crystal & symmetry & system & theory & remark & result \\
\hline
deprotonation of [Sr(C$_4$H$_4$O$_6$)(H$_2$O)$_6$] to [Sr(C$_4$H$_4$O$_6$)(OH)(H$_2$O)$_5$]⁻ and H⁺ in aqueous solution & - & ligand, in any protonation state: L-tartrate & ωB97M-V/SMD//B3LYP-D4 with no outer waters and a literature proton hydration energy & this method missed its lab check; the method's mean absolute error on like measurements is 4.1 log units & pKa value at 25 °C 17.5; standard-state reaction Gibbs free energy (25 °C) 99.7 kJ mol⁻¹ \\
Rh_Si defect 0.5 Å beneath the Si/Ti-terminated (131) surface of C54 TiSi$_2$ & - & axes chosen so that a < b < c & rev-vdW-DF2 & metastable, as a structure with a displaced host atom lies lower & Rh height above the topmost atoms of the clean surface -0.10 Å; off-centre displacement of the rhodium atom 0.47 Å; nearest-neighbor Rh–Si distance 2.38 Å; nearest-neighbor Rh–Ti distance 2.59 Å; q$_{Bader}$(Rh) -0.83 e; maximum atomic displacement d$_{max}$ in the host 0.25 Å \\
product complex of the gas-phase silylation MoCp2Cl2 + SiH4 → Mo(SiH3)CpCl2 + CpH & - & spin multiplicity 1 & ωB97M-V//ωB97X-D3(BJ) & not checked against measurements & 298 K enthalpy referenced to the isolated reactants 51.0 kJ mol⁻¹ \\
a-SiO$_2$ with 4.1 surface OH sites per nm² & - & band of the O-C stretch of CH2 bonded to C and O (mixed with the C-C stretch of CH3 bonded to C; one mode per cell) at the reacting site after the step O-H* + SiMe3(OEt) → O-SiMe2(OEt)* + CH4, simulation cell of 1.5 nm² & r²SCAN+rVV10 & such values missed their lab check in r2SCAN+rVV10; one small patch, and a learned potential made the glass; the product may have lower forms & band position (harmonic approximation) 1043 1/cm \\
SiC (polytype 3C, space group F-43m, dopant Be, Si-site dopant occupancy 3.12%, concentration 1.5×10²¹ cm⁻³) & - & neutral dopants in a periodic supercell, lattice constants fixed at the undoped r2SCAN values, 3m site symmetry, without SOC & HSE06 on r²SCAN geometries & not checked against measurements; another form is close in energy, and other methods may prefer it; its carriers are neither clearly free nor bound; the valence band edge is ill-defined & theoretical centroid of the lowest minority-spin in-gap impurity band above the VBM 0.20 eV; theoretical lower edge of the lowest minority-spin in-gap impurity band relative to the VBM 0.09 eV; theoretical top of the lowest minority-spin impurity band in the gap above the valence band edge 0.36 eV; electron occupation of the lowest spin-down (minority) impurity band in the gap 21 %; Be weight of the lowest minority-spin impurity band in the band gap 7 %; projected weight on the beryllium dopant's neighbours of the lowest minority-spin impurity band in the band gap 28 % \\
organosilicate glass (SiCOH) with one methyl group to each Si (modelled as Si22C22O33H66) & - & one NO molecule, at one cell's bottleneck, centred 1.91 Å from the nearest atom of the undisturbed glass, closest contact O to H 2.50 Å & rev-vdW-DF2 on r²SCAN+rVV10 geometries & not checked against measurements; the glass is a bond-switching model; the search can miss sites where the gas takes an electron or reacts; the top is approximate, as no saddle converged & permeation activation energy E$_P$ (maximum along the most favorable pathway through the glass, measured from the free gas) 0.06 eV; diffusion energy barrier ΔE$_{diff}$ (top of the easiest pathway through the glass, with the lowest-energy site as zero) 0.29 eV \\
monoclinic hafnium dioxide & - & pair made of Ti at the Hf position and an interstitial H atom, N↑ − N↓ equivalent to 0 μB at q = +1 and 1 μB at q = 0, higher-lying local minimum at q = +1 & HSE06 hybrid DFT & the host also self-traps holes; such values missed their lab check & full width at half maximum of the emission band at 0 K for hole capture at charge 0 0.55 eV \\
I-modified H-Si(111) (originally one H on each top Si, 2.6 I/nm² in place of H) & - & recoil ejection of I from the surface, momentum imparted along the outward normal to the topmost atom, I, held to the surface by 1 I-Si bond, 1.15 nm² surface cell at 0 K & HSE06 on r²SCAN geometries & the same calculation in r2SCAN missed its lab check on differences between elements' cohesive energies & ΔE for removal of neutral I to infinity (all atoms frozen) 3.07 eV \\
gaseous (CF3)2C=CH2 & - & name: hexafluoroisobutene & binary-encounter-Bethe (BEB) theory on G0W0 levels//ωB97X-D3(BJ) & not checked against measurements & electron-impact total ionization cross section (TICS) at 200 eV 12.4 Å²; electron-impact total ionization cross section (TICS) at 500 eV 8.16 Å²; electron-impact total ionization cross section (TICS) at 1000 eV 5.18 Å² \\
surface reaction Si$_3$H$_8$* → SiH$_3$SiH$_2$SiH$_2$* + H* over MnP-structured RhSi(011), Si-terminated, axes b < a < c, with a preadsorbed Cl density of 8.8 per nm² & - & A = 1.58 nm² & harmonic transition-state theory on rev-vdW-DF2 & this method missed its lab check on clean surfaces' barriers; the barrier may be too low, as DFT didn't follow the whole path & log10 of the rate constant of the forward reaction in s⁻¹ at 200 °C 12.8; log10 of the rate constant of the forward reaction in s⁻¹ at 300 °C 12.9; log10 of the rate constant of the forward reaction in s⁻¹ at 400 °C 12.9; log10 of the site-normalized backward rate constant in s⁻¹ at unit coverages, 300 °C 0.0; log₁₀ of the reaction probability per gas-surface collision at 300 °C, without blocking by the layer -0.4 \\
an O vacancy with added N near the interface of amorphous Al2O3 on amorphous InGaZnO4 & - & 1.6 Å into the amorphous InGaZnO4 from interface 2 & r2SCAN meta-GGA & one site in one model; shallow levels aren't counted; includes a wider rearrangement of the stack; a more oxidized form may be more stable & stable charge state at the a-InGaZnO$_4$ VBM 5 e \\
wurtzite GaN & P63mc & Sc on Ga's site next to interstitial Li, charge +1, atom: N with 1 Li at 1.90 Å, 3 Ga at 1.98 to 2.00 Å and 1 Sc at 2.08 Å, 1.9 Å from the defect & HSE06 ΔSCF on r²SCAN geometries & such values missed their lab check & ΔBE(N 1s) vs. defect-free bulk 0.22 eV \\
transgranular (lattice) diffusion of Sn in fcc Rh & - & - & RPBE & the same calculation in r2SCAN missed its lab check & activation energy for diffusion (including any defect formation energy) 3.16 eV \\
a 2-atom Pt cluster on β-Si3N4(10-10) with 4.5 NH2 and 4.5 NH per nm² & - & lowest form found, unreacted with the surface & r²SCAN+rVV10 & this method missed its lab check; an atom lies within the surface; may include a change of the surface itself; a lower flat form between the capping groups may have been missed & energy gain per atom on clustering of isolated adatoms (positive if clustering is favorable) 0.66 eV; energy cost of splitting off one atom as an isolated adatom 1.31 eV \\
amorphous In-Zn oxide (In:Zn = 5:1) & - & Zn atom (bonded to 4 O; to 5 O without the defect; 3.13 Å from the defect) at an O vacancy (charge 0; the missing O was bonded to 4 In; nearest metals In at 1.9 Å, In at 2.3 Å, In at 2.5 Å, In at 2.7 Å and Zn at 3.1 Å) & LAK on r²SCAN geometries & such values missed their lab check; a learned potential made the glass; it may ionize in a larger cell & ⁶⁷Zn quadrupole coupling constant (C_Q) 45.9 MHz \\
cubic ruthenium aluminide & No. 221 & freestanding 4.01 nm thick membrane with (110) surface orientation, made, 19-layer slab at 300 K, current in the [001] direction, from site projections within atomic spheres & r2SCAN meta-GGA & a slightly lower magnetic state may exist & fraction of the ballistic conductance carried by layer 7 from the top (Al/Ru) 5.1 %; fraction of the ballistic conductance carried by layer 8 from the top (Al/Ru) 5.3 %; fraction of the ballistic conductance carried by layer 9 from the top (Al/Ru) 5.3 %; fraction of the ballistic conductance carried by layer 10 from the top (Al/Ru) 5.2 % \\
the reaction Ir(MeCp)(chd)* → Ir(cyclo[C(CH2)CHCHCHCH])(chd)* + H* on Ir(211) & - & chd: 1,3-cyclohexadiene & RPBE//rev-vdW-DF2 & an adsorbate's ring lies on the surface, and has nearly left its metal & E$_a$ from the adsorbed reactant 1.50 eV \\
sinoite (disilicon dinitride oxide) & - & pair made of Al at the Si position and an interstitial H atom, lowest-energy structure taken separately for each charge & HSEsol & the pair may not be bound; not checked against measurements & defect relaxation volume in charge state -2 at E$_F$ = E$_{VBM}$ 12.3 Å³; relaxation volume ΔV$_{rel}$ of the -2 charge state, Fermi energy at the conduction band edge -6.6 Å³; dE_f/dε_∥ ((001) biaxial strain, tension positive, charge state -2, E$_F$ = E$_{VBM}$) -152 meV/%; strain coefficient of the formation energy for uniaxial stress along [100], tension positive, charge state q = -2, E$_F$ = VBM -103 meV/% \\
one Cl atom replacing one O atom in amorphous In-Zn oxide (In:Zn atomic ratio 1:5) & - & E$_F$ at the CBM, chemical potentials referenced to ½Cl$_2$ and ½O$_2$ & r2SCAN meta-GGA & a learned potential made the glass; not checked against measurements; the sites that gave a value needn't be typical; some sites trap no further electrons; some of its traps are shallow in r2SCAN, and may ionise in a larger cell & root-mean-square deviation of the formation energy from its site average, charge -1 1.04 eV \\
wurtzite aluminum nitride & No. 186 & pair made of Sc at the Al position and an interstitial H atom, total magnetization (μB): 1 for q = 0, 0 for q = -1 & DD-r²SCAN & one charge is never the lowest (negative U); such values missed their lab check & E$_{em}$^vert (e⁻ capture, initial q = 0) 2.70 eV; vertical absorption energy for exciting an electron from the defect at charge -1 to the conduction band 5.23 eV; vertical PL energy, valence band hole captured by the defect at q = -1 1.42 eV; vertical photoionization energy for hole emission from charge state 0 3.95 eV \\
SiO$_2$/strained-Si$_{0.75}$Ge$_{0.25}$(001) (in-plane lattice constant of Si) & - & added O atom (bonded to 1 H at 0.96 Å and 1 Si at 1.64 Å with an angle of 119°; 0.6 Å into the amorphous SiO2 from the interface) at a Si dangling bond (backed by two Si and one Ge, a model of the Pb1 centre) with added OH (charge 0; 0.2 Å into the amorphous SiO2 from the interface) in a stack & HSE06 hybrid DFT & one small model of the interface; the alloy is an ordered stand-in & ground-state IAO charge of O -0.83 e \\
Pt(111) (clean surface) & - & O atom (in C5O5W; bonded to C; O-C 1.13 Å) of the adsorbed product of the step W(CO)6 → W(CO)5* + CO*, surface coverage 0.94 nm⁻² & r²SCAN on r²SCAN+rVV10 geometries & the program warned about the relaxation's electronic state; the product may have lower forms; a charge-transfer final state, so the main line may lie higher & final-state partial charge on O from Bader analysis, including the charge of the core hole -0.69 e; core-hole-induced increase in the adsorbate's Bader electron count (overestimates CT) 0.94 \\
MgZn3Se4 & P-43m & Cr on Mg's site, an ordered alloy, with the pure elements as reservoirs & r²SCAN with HSE06 band edges & not checked against measurements & defect formation enthalpy with the Fermi energy at midgap 2.25 eV; equilibrium charge state for a mid-gap Fermi level 0.00 e \\
amorphous indium gallium zinc oxide with an atomic ratio of In:Ga:Zn = 1:3:2 & - & Ga atom (bonded to 4 O at 1.80 to 1.86 Å) (the higher in coupling of 2 such), defect-free, melt-quenched sample 6 & LAK on r²SCAN geometries & such values missed their lab check; a learned potential made the glass & C_Q(⁷¹Ga) 7.5 MHz \\
aqueous cleavage of the Si-Si bond of Si(NH2)3-SiH3 (a cluster model of silicon-rich nitride) by water & - & 3 additional explicit water molecules, pure water, associative mechanism & PBE0-D3(BJ)/SMD//B3LYP-D4 & this method missed its lab check & largest free energy barrier at 25 °C measured from the reactants or any preceding minimum 70.2 kJ mol⁻¹; log10 of the Eyring rate constant per bond (s⁻¹) in pure water at 25 °C 0.5 \\
decomposition of surface-bound SiHCl$_3$ to surface-bound SiHCl$_2$ and Cl on Si-terminated IrSi(011) (b < a < c) bearing an Ir precoverage of 19.1 per nm² & - & A = 1.57 nm² & r²SCAN+rVV10//rev-vdW-DF2 & the same calculation in rev-vdW-DF2 missed its lab check on clean surfaces' barriers; the surface itself rearranges; the clean surface's value is doubtful; the saddle is mainly another motion than the bond's breaking; it binds differently on the clean surface & change in transition-state energy from the clean surface, with both energies relative to the gas -0.28 eV \\
additional C atom in a-Ir$_{45}$Ta$_{55}$ & - & single model cell, deepest site, distances to Ta of 2.11, 2.14, 2.19, 2.22, 2.34, 2.42 Å & r2SCAN meta-GGA & a learned potential made the glass & q$_{Bader}$(C) -1.90 e; approximate partial molar volume of carbon (per atom) 4.5 Å³; maximum host-atom displacement (Ta atom) 0.62 Å \\
Pd substituting for one Ni atom in the outermost layer of the ferromagnetic Ni(111) surface & - & - & RPBE on rescaled rev-vdW-DF2 geometries & the same calculation in rev-vdW-DF2 missed its lab check on pure metals & reaction energy for substituting Pd for Ni, consuming solid Pd and forming ferromagnetic solid Ni -0.28 eV; E$_{segr}$ from a like site at 4.0 Å depth to this site (negative if exothermic) -0.50 eV \\
SiBr(CH$_3$)$_3$* → SiBr(CH$_3$)$_2$* + CH$_3$* on W(110) & - & - & r²SCAN+rVV10//rev-vdW-DF2 & the same calculation in rev-vdW-DF2 missed its lab check; only an estimate, as no saddle converged; further bonds break past the saddle; the top lies below the separated reactants or products & E$_a$ from the adsorbed reactant 0.48 eV; transition-state energy relative to the gas-phase reactant -0.41 eV \\
interstitial H near the interface of SiO2 on relaxed Si0.25Ge0.75(001) & - & 5.7 Å from interface 2 in a-SiO$_2$, bonded to 1 O for q = +1 and to 1 Si for q = -1 & TASK & one site in one model; its depth differs with its charge; the same calculation in HSE06 missed its lab check & U_eff = E(q+1) + E(q−1) − 2E(q) at q = 0 -1.23 eV \\
wz-AlN:Ca,Ge with 16.7% Ca and 16.7% Ge as percentages of all cation sites & - & stress-free, single Al$_{32}$Ca$_8$Ge$_8$N$_{48}$ special quasirandom structure, collective polarization reversal through the hexagonal-BN-like intermediate & HSE06 on r²SCAN+rVV10 geometries & not checked against measurements & energy barrier for polarization reversal 302.7 meV per formula unit \\
antiparallel bilayer of MgBr$_2$ on HfSe$_2$ halfway between AbC AcB and AbC BaC stacking & - & sites labeled bottom to top, uppercase for anions and lowercase for cations, strained to the same lattice parameter & optB86b-vdW & not checked against measurements & dipole potential step (upper vacuum relative to lower vacuum) 109.9 mV \\